rev-vdW-DF2 predicts that the reaction Mo(NH2)I4* → Mo(NH)I4* + H* on Mo/N-terminated β-Mo2N(001) (remark: this method puts whole depositions too far uphill; close to its periodic image, so may depend on the cell's size; a pose with a barely broken bond is lower) has a reaction energy (each species adsorbed separately) of 0.26 eV.
r2SCAN predicts that an In atom (neighbours O at 2.07, 2.15, 2.23 and 2.27 Å; nearest metal Ga at 3.15 Å; 5.0 Å from the defect) at an O vacancy holding one H (charge 0; as H on metal; the missing O was bonded to 3 Ga; nearest metals Ga at 1.6 Å, Ga at 2.2 Å, Ga at 2.6 Å, Ga at 2.8 Å and Ga at 3.1 Å) in non-crystalline In-Ga oxide of metal composition In:Ga = 1:2 (remark: a learned potential made the glass; this form is never the stable one in HSE06) has a net s spin on the atom (in its PAW sphere) of 0.060 electrons, a net p spin on the atom (in its PAW sphere) of 0.041 electrons and a net d spin on the atom (in its PAW sphere) of 0.009 electrons.
r2SCAN predicts that Ca on Zr's site next to Nb on Zr's site in monoclinic ZrO2 (P21/c) (charge -1, atom: Ca with 7 O at 2.20 to 2.38 Å, part of the defect) has a Bader charge of Ca (ground state) of 1.57 e.
HSE06 on r2SCAN+rVV10 geometries gives rock salt Al0.67Sc0.33N with Zn on 2.08% of the cation sites and O on 2.08% of the anion sites (stress-free, one quasi-random Al31Sc16ZnN47O cell) (remark: the same calculation in r2SCAN+rVV10 missed its lab check) an energy relative to the wurtzite phase of 116.4 meV per formula unit.
PBEsol on HSE06 geometries gives the (Sc_Mg + Ga_Mg) complex in magnesium oxide MgO (+1 charge state, S = 1/2, near-C2v symmetry) (remark: this charge is never the stable one) a net spin on all the Ga atoms of 0.34 electrons, a net spin on all the Mg atoms of 0.13 electrons, a net spin on all the O atoms of 0.53 electrons and a net spin on all the Sc atoms of 0.00 electrons.
DD-RSH-CAM predicts that Ir_Ti in tetragonal perovskite PbTiO3 (remark: spin-orbit coupling matters here, and is left out; less sure for a partly filled d or f shell) has a transition level above valence band (+2/+1) of 0.51 eV, a transition level below conduction band (+2/+1) of 3.35 eV, a transition level above valence band (+1/0) of 1.32 eV, a transition level below conduction band (+1/0) of 2.54 eV, a transition level above valence band (0/-1) of 1.57 eV and a transition level below conduction band (0/-1) of 2.29 eV.
PBE0-D3(BJ)/SMD//B3LYP-D4 predicts that the aqueous cleavage of the Si-H bond of Si(OSiH3)(SiH3)2-H (a cluster model of silicon's native oxide) by acid hydrolysis with H3O⁺ (3 more waters included explicitly, 1 mol dm⁻³ etchant, proceeds directly with no adduct) (remark: this method missed its lab check; a structure keeps a stray imaginary mode; probably too high, as the hydronium must stay beside the bond) has a Gibbs energy barrier at 25 °C (largest rise from the reactants or any minimum reached first) of 120.7 kJ/mol and a log10 of the Eyring rate per bond in s⁻¹ (25 °C, 1 mol/L of etchant) of -8.4.
binary-encounter-Bethe (BEB) theory on G0W0 levels//ωB97X-D3(BJ) predicts that gaseous MgCl(NCO) (name: chloro(isocyanato)magnesium) (remark: not checked against measurements) has a total electron-impact ionization cross section at 12 eV of 0.165 Å², a total electron-impact ionization cross section at 15 eV of 1.44 Å², a total electron-impact ionization cross section at 20 eV of 3.88 Å², a total electron-impact ionization cross section at 30 eV of 7.21 Å², a total electron-impact ionization cross section at 50 eV of 9.94 Å² and a total electron-impact ionization cross section at 70 eV of 10.5 Å².
r2SCAN ΔSCF on r2SCAN+rVV10 geometries predicts that a C atom (bonded to 3 H and N; one of 4 alike) of intact adsorbed Hf(NEtMe)4 on bare Mo(110) surface (0.65 nm⁻² coverage) (remark: not checked against measurements) has a core-level C 1s binding-energy shift (relative to C bonded to 3 H and N in gaseous Hf(NEtMe)4, a mean over 4 such atoms, after adding the adsorbate-free surface's work function) of -0.55 eV, an initial-state part of the C 1s shift (relative to C bonded to 3 H and N in gaseous Hf(NEtMe)4, a mean over 4 such atoms, after adding the adsorbate-free surface's work function) of 1.80 eV and a final-state (screening) part of the C 1s shift (relative to C bonded to 3 H and N in gaseous Hf(NEtMe)4, a mean over 4 such atoms, after adding the adsorbate-free surface's work function) of -2.35 eV.
HSE06 on r2SCAN geometries gives Bi-doped Si3Ge (P-4m2, 3.12% of Ge sites substituted, 3.8×10²⁰ cm⁻³) (ordered alloy, neutral dopants in a periodic supercell, undoped r2SCAN lattice parameters, without SOC) (remark: not checked against measurements) a shift of the valence band edge on doping (aligned at the host's cores) of -0.012 eV, a spectral weight kept by the valence band edge of 100 %, a share of the valence band edge on Bi of 1.4 %, a shift of the conduction band edge on doping (aligned at the host's cores) of -0.157 eV, a spectral weight kept by the conduction band edge of 87 % and a share of the conduction band edge on Bi of 8.2 %.
PBEsol on rescaled r2SCAN geometries gives cleavage through a sheet of interstitial H in the (111) plane of CoSi2 (Fm-3m) (fluorite-type structure, 2.05 H per nm² or 1 per 4 primitive cells of the plane, neutral cell, cut between atomic planes 1.53 Å apart, with Si outermost on both sides) (remark: not checked against measurements; the guest affects this cut only indirectly) a change in the rigid work of separation per H atom (from the pure crystal's) of -0.12 eV, a peak traction (in rigid separation, estimated at r2SCAN's peak opening) of 29.0 GPa and a relative change in the peak traction (from the pure crystal's, estimated at r2SCAN's peak opening) of -0.5 %.
transition-state theory on r2SCAN+rVV10 gives an isolated Al adatom at the A-type step (square microfacet) of Os(0001) (remark: this method missed its lab check on barriers) a rate per path of hopping along the step's foot (25 °C) of 0.030 s⁻¹, a rate per path of hopping along the step's foot (100 °C) of 23 s⁻¹, a rate per path of hopping along the step's foot (250 °C) of 45000 s⁻¹ and a rate per path of hopping along the step's foot (400 °C) of 3e+06 s⁻¹.